Computed values

Ag2CdSiSe3Te [Cm] | MS2 | calculated direct gap E_g,dir: 0.636 eV